DFT results

Compound	Symmetry	Case	Functional	Result
monoclinic ZrPt2Se6	C2/m	-	HSE06+D3(BJ)	calculated minimum direct energy gap 1.394 eV
SiMnSe4	C2/m	-1% biaxial strain in the (100) plane	rVV10	average volume per atom 21 Å3/atom